1. HfCoSi3 (space group Cmmm): DFT (r2SCAN) resistivity times mean free path along worst axis 50.3 ×10⁻¹⁶ Ω m²
2. Mg4CuAu3 (space group R-3m): DFT (r2SCAN) resistivity times mean free path along worst axis 10.4 ×10⁻¹⁶ Ω m²
3. GeNb3S6 (space group P63/mcm): DFT (r2SCAN) resistivity times mean free path along worst axis 436 ×10⁻¹⁶ Ω m²
4. YCuAuSi2 (space group I-4m2): DFT (r2SCAN) resistivity times mean free path along worst axis 20.0 ×10⁻¹⁶ Ω m²
5. YTi4N6 (space group Cmcm): DFT (r2SCAN) resistivity times mean free path along worst axis 92.5 ×10⁻¹⁶ Ω m²
6. CaYCu2Ge2 (space group P-3m1): DFT (r2SCAN) resistivity times mean free path along worst axis 101 ×10⁻¹⁶ Ω m²
7. Ni3S2 (space group P-421m): DFT (r2SCAN) resistivity times mean free path along worst axis 27.8 ×10⁻¹⁶ Ω m², spin polarisation of current 7 %
8. BaGaAsF (space group P4/nmm): DFT (r2SCAN) resistivity times mean free path along worst axis 740 ×10⁻¹⁶ Ω m²
9. NaNiUSe3 (space group Cmcm): DFT (r2SCAN) resistivity times mean free path along worst axis 780 ×10⁻¹⁶ Ω m², spin polarisation of current 100 %
10. SrPt4In6 (space group I-42m): DFT (r2SCAN) resistivity times mean free path along worst axis 32.6 ×10⁻¹⁶ Ω m²
11. Ti2AuIn (space group Pmmn): DFT (r2SCAN) resistivity times mean free path along worst axis 46.7 ×10⁻¹⁶ Ω m²
12. YRhP (space group I41md): DFT (r2SCAN) resistivity times mean free path along worst axis 28.5 ×10⁻¹⁶ Ω m²
13. SrFeIrP2 (space group I-4m2): DFT (r2SCAN) resistivity times mean free path along worst axis 27.8 ×10⁻¹⁶ Ω m²
14. CaCuSn3 (space group Cmmm): DFT (r2SCAN) resistivity times mean free path along worst axis 60.0 ×10⁻¹⁶ Ω m²
15. Co2PdPt9 (space group P4/mmm): DFT (r2SCAN) resistivity times mean free path along worst axis 11.6 ×10⁻¹⁶ Ω m², spin polarisation of current 0.0 %
16. BaSr3Pt8 (space group R3m): DFT (r2SCAN) resistivity times mean free path along worst axis 16.8 ×10⁻¹⁶ Ω m²
17. Ag3Au4Zn4 (space group P-1): DFT (r2SCAN) resistivity times mean free path along worst axis 14.1 ×10⁻¹⁶ Ω m²
18. Pd9Bi2Te (space group P4/mmm): DFT (r2SCAN) resistivity times mean free path along worst axis 14.9 ×10⁻¹⁶ Ω m²
19. SrIr2Sn2 (space group I4/mmm): DFT (r2SCAN) resistivity times mean free path along worst axis 28.4 ×10⁻¹⁶ Ω m²
20. Pd6ZnAl3 (space group P21/m): DFT (r2SCAN) resistivity times mean free path along worst axis 22.9 ×10⁻¹⁶ Ω m²
21. CoRh2Pt5 (space group Fmmm): DFT (r2SCAN) resistivity times mean free path along worst axis 8.15 ×10⁻¹⁶ Ω m², spin polarisation of current 3 %
22. AgAu3ZnGa (space group P21/m): DFT (r2SCAN) resistivity times mean free path along worst axis 13.4 ×10⁻¹⁶ Ω m²
23. SrYPd2 (space group P4/mmm): DFT (r2SCAN) resistivity times mean free path along worst axis 14.2 ×10⁻¹⁶ Ω m²
24. Ca3Cu2Au9 (space group Immm): DFT (r2SCAN) resistivity times mean free path along worst axis 30.3 ×10⁻¹⁶ Ω m²